Calculated properties

| Crystal | System | Functional | Remark | Result |
|---|---|---|---|---|
| bare β-Si3N4(0001) | Cl atom (bonded to Si of the surface; one of 2 alike) of reacted Cl2 (split into 2 × Cl (on Si)), coverage 0.67 per nm² | PBEsol ΔSCF on r2SCAN+rVV10 geometries | its lab check passed, but had no case like this; the surface is metastable, as it has a lower form; other products may be lower | BE(Cl 2p3/2) relative to E_vac of the surface prior to adsorption (single-line experimental calibration) 204.40 eV |
| hydroxyl-covered (0001) face of alpha-Al₂O₃ bearing 15.3 bridged OH groups per square nanometre | Cl atom (in Cl5Ga2; bonded to Ga; accepting an H bond from O; Cl-Ga 2.20 Å; one of 2 alike) of the adsorbed product of the step O-H* + Ga2Cl6 → O-Ga2Cl5* + HCl, adsorbed at a surface density of 0.73 × 10¹⁴ per cm² | r2SCAN ΔSCF on r2SCAN+rVV10 geometries | its lab check passed, but had no case like this; the product may have lower forms | BE(Cl 2p3/2) relative to E_vac of the surface prior to adsorption (single-line experimental calibration) 202.33 eV |
| amorphous HfO₂ with a surface OH density of 6.7 nm⁻² | Cl atom (bonded to In, and to Hf of the surface) of intact adsorbed InCl3, adsorbed at a surface density of 0.84 × 10¹⁴ per cm² | PBEsol ΔSCF on r2SCAN+rVV10 geometries | its lab check passed, but had no case like this; one small patch, and a learned potential made the glass | BE(Cl 2p3/2) relative to E_vac of the surface prior to adsorption (single-line experimental calibration) 203.27 eV |
| Ge(100)-(2×1), with one OH and one H on each dimer, and every OH on the same side of the row | Cl atom (bonded to Ge of the surface; accepting an H bond from O) of reacted HfCl4 (split into Cl3HHfO (with OH from the slab, on O) and Cl (on Ge)), coverage 0.78 per nm² | PBEsol ΔSCF on r2SCAN+rVV10 geometries | its lab check passed, but had no case like this; other products may be lower | BE(Cl 2p3/2) relative to E_vac of the surface prior to adsorption (single-line experimental calibration) 203.41 eV |
| bare C54-TiSi2(001) | Cl atom (bonded to Ti of the surface; one of 2 alike) of reacted SOCl2 (split into S (on Si and Ti), O (on Si and Ti) and 2 × Cl (on Ti)), coverage 0.64 per nm² | PBEsol ΔSCF on r2SCAN+rVV10 geometries | its lab check passed, but had no case like this; the thin slab distorts; the surface is metastable, as it has a lower form; other products may be lower | Cl 2p3/2 BE (vs. E_F, one-point calibration to experiment) 198.02 eV |
| clean (1̄11) face of ZrO₂ in the monoclinic phase | Cl atom (in Cl3Ge; bonded to Ge, and to Zr of the surface; one of 2 alike) of reacted GeCl4 (split into Cl3Ge (on O and Zr) and Cl (on Zr)), adsorbed at a surface density of 0.75 × 10¹⁴ per cm² | HSE06 ΔSCF on r2SCAN+rVV10 geometries | its lab check passed, but had no case like this; other products may be lower | BE(Cl 2p3/2) relative to E_vac of the surface prior to adsorption (single-line experimental calibration) 205.44 eV |
| hydroxyl-terminated wurtzite ZnO(0001) with bridging OH at a surface density of 5.6 nm⁻² | Cl atom (bonded to B, and to Zn of the surface; one of 2 alike) of intact adsorbed BCl3, adsorbed at a surface density of 0.92 × 10¹⁴ per cm² | PBEsol ΔSCF on r2SCAN+rVV10 geometries | its lab check passed, but had no case like this; the slab has an unscreened polarization field; the slab's own field lowers the top's lines by roughly 0.2 eV against the substrate's; at best metastable, as a reacted form is lower; a bond of the surface opens | BE(Cl 2p3/2) relative to E_vac of the surface prior to adsorption (single-line experimental calibration) 201.74 eV |
| O-precovered Ru(0001) (0.25 ML, hcp sites, 2×2) | Cl atom (in Cl4W; bonded to W, and to 2 Ru of the surface; Cl-W 2.75 Å, Cl-surface Ru 2.52 Å) of reacted WCl6 (split into Cl4W (on O and Ru) and 2 × Cl (on Ru)), adsorbed at a surface density of 0.99 × 10¹⁴ per cm² | RPBE ΔSCF on r2SCAN+rVV10 geometries | its lab check passed, but had no case like this; other products may be lower | Cl 2p3/2 BE (vs. E_F, one-point calibration to experiment) 198.50 eV |
| Ir(111) surface with a 1/4 ML (2×2) oxygen overlayer in fcc hollow sites | Cl atom (bonded to Al) of intact adsorbed AlMeCl2, adsorbed at a surface density of 0.98 × 10¹⁴ per cm² | RPBE ΔSCF on r2SCAN+rVV10 geometries | its lab check passed, but had no case like this; at best metastable, as a reacted form is lower | Cl 2p3/2 BE (vs. E_F, one-point calibration to experiment) 198.14 eV |
| Si0.5Ge0.5(100)-(2×1), with one Cl on each dimer atom | surface Cl atom (bonded to Mo of the adsorbate; 0.8 Å below the adsorbate-free surface's top heavy atom) beside reacted MoO2Cl2 (turned into Cl3MoO2 (with Cl from the slab, on Si)), coverage 0.82 per nm² | HSE06 ΔSCF on r2SCAN+rVV10 geometries | its lab check passed, but had no case like this; one random arrangement of the alloy; other products may be lower; less sure, as electrons probably drifted into a level that the hole pulls down | BE(Cl 2p3/2) relative to E_vac of the surface prior to adsorption (single-line experimental calibration) 204.18 eV |
| CoSi₂(111) (bare, Si-Co-Si termination) | Cl atom (bonded to W, and to Si of the surface; one of 3 alike) of intact adsorbed WCl5, adsorbed at a surface density of 0.91 × 10¹⁴ per cm² | RPBE ΔSCF on r2SCAN+rVV10 geometries | its lab check passed, but had no case like this; may be in another magnetic state; at best metastable, as a reacted form is lower | Cl 2p3/2 BE (vs. E_F, one-point calibration to experiment) 198.79 eV |
| α-cristobalite SiO2(101) with 4.9 NH2 per nm² | Cl atom (in Cl5Si2; bonded to Si; one of 5 alike) of the adsorbed product of the step N-H* + Si2Cl6 → N-Si(SiCl3)Cl2* + HCl (SiCl3 = trichlorosilyl), coverage 0.61 per nm² | r2SCAN ΔSCF on r2SCAN+rVV10 geometries | its lab check passed, but had no case like this; one of several forms of this termination; the surface is metastable, as it has a lower form; the product may have lower forms | BE(Cl 2p3/2) relative to E_vac of the surface prior to adsorption (single-line experimental calibration) 204.91 eV |
| clean anatase-TiO₂(101) slab | Cl atom (bonded to Mo, and to Ti of the surface; Cl-Mo 2.86 Å, Cl-surface Ti 2.39 Å) of intact adsorbed MoOCl4, adsorbed at a surface density of 0.86 × 10¹⁴ per cm² | PBEsol ΔSCF on r2SCAN+rVV10 geometries | its lab check passed, but had no case like this; partly dissociated, with a bond stretched by over 18%; at best metastable, as a reacted form is lower | BE(Cl 2p3/2) relative to E_vac of the surface prior to adsorption (single-line experimental calibration) 203.35 eV |
| pristine Co(0001) | Cl atom (bonded to Al, and to 2 Co of the surface) of intact adsorbed AlMe2Cl, adsorbed at a surface density of 1.19 × 10¹⁴ per cm² | RPBE ΔSCF on r2SCAN+rVV10 geometries | its lab check passed, but had no case like this; partly dissociated, with a bond stretched by over 18%; at best metastable, as a reacted form is lower | Cl 2p3/2 BE (vs. E_F, one-point calibration to experiment) 198.80 eV |
| pristine Cu(100) | Cl atom (bonded to 4 Cu of the surface) of adsorbed atomic Cl, adsorbed at a surface density of 0.99 × 10¹⁴ per cm² | RPBE ΔSCF on r2SCAN+rVV10 geometries | - | Cl 2p3/2 BE (vs. E_F, one-point calibration to experiment) 198.74 eV |